DFT results

Formula & System & Theory & Remark & Result \\
\hline
inward F diffusion at the ε-TaN(10$\bar{1}$1) surface with N termination & F coverage 1.2 atoms/nm², from the most stable surface site to the most stable subsurface site up to 2.15 Å deep & BEEF-vdW on rescaled rev-vdW-DF2 geometries & not checked against measurements; the saddle leads to a state with a displaced host atom & overall barrier (without zero-point energy) 4.98 eV \\
outward O diffusion at the Al-terminated (110) surface of γ-TiAl & indices of the four-atom cell, the most weakly bound atom of an adsorbed layer of 10.2 O atoms/nm² (7 per cell), with the others left on the surface, from its most stable site 2.15 to 5 Å deep to that up to 2.15 Å deep & r²SCAN+rVV10 on rescaled rev-vdW-DF2 geometries & not checked against measurements; the slab may have a lower magnetic state & overall barrier (without zero-point energy) 1.05 eV \\
hydroxylated wurtzite ZnO(0001) with 5.6 bridging OH/nm² & reaction OH* + H2O2 → OOH* + H2O (surface group's replacement), periodic surface cell, 1.08 nm² & RPBE//r²SCAN+rVV10 & not checked against measurements; no saddle was found; the barrier from the intact adsorbed state is unknown; the polar slab has an unscreened field; the product isn't quite the equation's & overall barrier (largest rise from any state to a later one, desorption included) 0.42 eV \\
non-crystalline HfO$_{2}$ with 6.7 F atoms per square nanometre & ligand transfer F* + Ga(CH3)3 → CH3* + GaF(CH3)2, which hands CH3 to a top Hf atom (originally bonded to 5 F and 1 O), 1.19 nm^2 surface supercell & r²SCAN+rVV10 & this method missed its lab check on barriers; a higher saddle may lie on the way; a lower path may exist; a more strongly bound state lies off this path; one patch of a glass that a learned potential made; the barrier may be largely the molecule's release from another site; the saddle may be that of another motion; the surface is metastable, as it has a lower form & overall barrier (largest rise from any state to a later one, desorption included) 1.98 eV \\
amorphous form of HfF$_{4}$ & ligand transfer F* + Al(CH3)3 → CH3* + AlF(CH3)2, which hands CH3 to a top Hf atom (originally bonded to 6 F), 1.39 nm^2 surface supercell & r²SCAN+rVV10 & this method missed its lab check on barriers; a higher saddle may lie on the way; a lower path may exist; a more strongly bound state lies off this path; one site of one small amorphous model & overall barrier (largest rise from any state to a later one, desorption included) 1.85 eV \\
inward P diffusion at Ru(10$\bar{1}$0) & 1.4 P/nm², surface → subsurface (2.15–4.3 Å), most stable sites & r²SCAN+rVV10 on rescaled rev-vdW-DF2 geometries & not checked against measurements; the saddle leads to a state with a displaced host atom & overall barrier (without zero-point energy) 5.76 eV \\
amorphous Ta$_{2}$O$_{5}$ surface bearing 4.7 OH per square nanometer & etch step *Ta + *OH + HI(g) → *Ta-I + H2O(g) (HI turning OH into H2O), before the step the site Ta has bonds to O of 1.86, 1.90, 1.93, 1.97, 2.16 and 2.17 Å, 1.27 nm² slab cell & RPBE//r²SCAN+rVV10 & not checked against measurements; a better way to the gas may need less; a higher saddle may lie on the way; one patch of a glass that a learned potential made; the saddle covers only a later part of the step; the surface is metastable, as it has a lower form & overall barrier (largest rise from any state to a later one, desorption included) 0.36 eV \\
Ge(100)-(2×1), with one Cl on each dimer atom & etch step (*Ge)GeCl3 + F(g) → *Ge• + GeCl3F(g) (F• breaking the last Ge-Ge back bond; once the site has reacted with 2 Cl2), 1.28 nm² cell & rev-vdW-DF2//r²SCAN+rVV10 & r2SCAN+rVV10 missed its lab check on barriers; includes the strain of a crowded layer; no saddle was found; semilocal DFT tends to lower or remove radicals' barriers & overall barrier (largest rise from any state to a later one, desorption included) 0.30 eV \\
a-SiO$_{2}$ surface, OH coverage 4.1 nm⁻² & etch step (*O)2SiF2 + HF(g) + NH3(g) → (*O)SiF3 + *OH + NH3(g) (HF breaking the Si-O back bond, with NH3 as the proton's relay), Si site with initial d(Si–F) = 1.58, 1.58 Å and d(Si–O) = 1.59, 1.61 Å, 1.45 nm² supercell & HSE06-D3(BJ)//r²SCAN+rVV10 & r2SCAN+rVV10 missed its lab check on barriers; a barrierless path may exist; a better way to the gas may need less; a higher saddle may lie on the way; one patch of a glass that a learned potential made; one site of one small amorphous model; the reference surface relaxed to a lower form; the saddle covers only a later part of the step; the surface is metastable, as it has a lower form & overall barrier (largest rise from any state to a later one, desorption included) 1.58 eV \\
H diffusion toward the bulk at the Si-terminated TaSi$_{2}$(10$\bar{1}$2) surface & H_ads → H_sub for the weakest-bound of 10 adatoms per cell (9.8 atoms nm⁻²), minimum-energy sites, subsurface site taken within the first 2.15 Å, coadsorbates staying on the surface & rev-vdW-DF2 & not checked against measurements; metastable, as a structure with another adatom moved lies lower & overall barrier (without zero-point energy) 1.16 eV; zero-point correction to the barrier -0.03 eV; rate prefactor (300 °C) 9.4e+12 s⁻¹ \\
outward migration of boron at W(110) & from the preferred subsurface site in the top 2.15 Å to the preferred adsorption site, at 1.8 B atoms per nm² & rev-vdW-DF2 & not checked against measurements; a lower route may have been missed & overall barrier (without zero-point energy) 1.38 eV; zero-point correction to the barrier -0.05 eV; rate prefactor (300 °C) 1.2e+13 s⁻¹ \\
outward diffusion of N at the Al-terminated RuAl(100) surface & the most weakly bound atom of an adsorbed layer of 5.6 N atoms/nm² (4 per cell), with the others left on the surface, from its most stable site 2.15 to 4.3 Å deep to that up to 2.15 Å deep & rev-vdW-DF2 & not checked against measurements & overall barrier (without zero-point energy) 1.80 eV; zero-point correction to the barrier -0.03 eV \\
amorphous Al2O3 with 7.2 F per nm² & ligand transfer F* + Al(C2H5)3 → C2H5* + AlF(C2H5)2, which hands C2H5 to a top Al atom (originally bonded to 2 O and 2 F), 1.11 nm² cell & rev-vdW-DF2//r²SCAN+rVV10 & r2SCAN+rVV10 missed its lab check on barriers; a higher saddle may lie on the way; a more strongly bound state lies off this path; one patch of a glass that a learned potential made; the surface is metastable, as it has a lower form & overall barrier (largest rise from any state to a later one, desorption included) 1.29 eV \\
outward diffusion of H at the ferromagnetic Co(0001) surface & H coverage 10.5 atoms/nm² (5 per cell), most weakly bound atom moving from its most stable subsurface site (depth ≤ 2.15 Å) to its most stable surface site, the rest staying adsorbed & BEEF-vdW on rescaled rev-vdW-DF2 geometries & not checked against measurements & overall barrier (without zero-point energy) 0.18 eV \\
inward diffusion of B at the stepped Ir(211) surface & 1.4 B atoms/nm², from its most stable site on the surface to that up to 2.15 Å deep & rev-vdW-DF2 & not checked against measurements; the saddle leads to a state with a displaced host atom & overall barrier (without zero-point energy) 1.75 eV; zero-point correction to the barrier -0.02 eV; rate prefactor (300 °C) 8.3e+12 s⁻¹ \\
ZnF$_{2}$(110) with a single extra ZnF$_{2}$ formula unit & ligand transfer F* + SiCl4 → Cl* + SiFCl3, which hands Cl to the added Zn atom (originally bonded to 5 F), 1.65 nm^2 surface supercell & rev-vdW-DF2//r²SCAN+rVV10 & r2SCAN+rVV10 missed its lab check on barriers; a barrierless path may exist; the product has a lower form & overall barrier (largest rise from any state to a later one, desorption included) 0.59 eV \\
inward hopping of P atoms at the Ti$_{5}$Si$_{3}$(0001) surface with Si/Ti termination & P areal density 2.1 nm⁻², from the energetically preferred site in the top 2.15 Å to that 2.15–4.3 Å below the surface & RPBE on rescaled rev-vdW-DF2 geometries & not checked against measurements & overall barrier (without zero-point energy) 3.42 eV \\
amorphous form of GaF$_{3}$ & ligand transfer F* + Si(CH3)4 → CH3* + SiF(CH3)3, which hands CH3 to a top Ga atom (originally bonded to 5 F), 1.39 nm^2 surface supercell & rev-vdW-DF2//r²SCAN+rVV10 & r2SCAN+rVV10 missed its lab check on barriers; one site of one small amorphous model; the product has a lower form & overall barrier (largest rise from any state to a later one, desorption included) 1.08 eV \\
fluorinated ($\bar{1}$11) facet of m-ZrO$_{2}$ carrying 18.0 F per square nanometre & ligand transfer F* + SiHCl(CH3)2 → H* + SiFCl(CH3)2, which hands H to a top Zr atom (originally bonded to 5 F and 3 O), 1.33 nm^2 surface supercell & HSE06-D3(BJ)//r²SCAN+rVV10 & r2SCAN+rVV10 missed its lab check on barriers; the product has a lower form; the starting site has a lower form; the surface is metastable, as it has a lower form & overall barrier (largest rise from any state to a later one, desorption included) 1.48 eV \\
(110) CuCl surface & ligand transfer Cl* + Zn(CH3)2 → CH3* + ZnCl(CH3), which hands CH3 to a top Cu atom (originally bonded to 3 Cl), 1.60 nm^2 surface supercell & rev-vdW-DF2//r²SCAN+rVV10 & r2SCAN+rVV10 missed its lab check on barriers; a lower path may exist; the product has a lower form; the whole slab distorted, so it may not be the real surface & overall barrier (largest rise from any state to a later one, desorption included) 1.17 eV \\
(01$\bar{1}$2) InF$_{3}$ surface & ligand transfer F* + SiCl4 → Cl* + SiFCl3, which hands Cl to a top In atom (originally bonded to 6 F; already with 1 Cl in place of as many F), 1.17 nm^2 surface supercell & r²SCAN+rVV10 & this method missed its lab check on barriers; a lower path may exist; other bonds change too; the product has a lower form & overall barrier (largest rise from any state to a later one, desorption included) 0.95 eV \\
P diffusion from below toward the Si-terminated (111) facet of C54 TiSi$_{2}$ & cell axes ordered a < b < c, 1.5 P/nm², subsurface (0–2.15 Å) → surface, most stable sites & BEEF-vdW on rescaled rev-vdW-DF2 geometries & not checked against measurements; the clean surface is partly reconstructed; a host atom moved far off its site; metastable, as a structure with a displaced host atom lies over 1 eV lower; the saddle leads to a state with a displaced host atom & overall barrier (without zero-point energy) 0.66 eV \\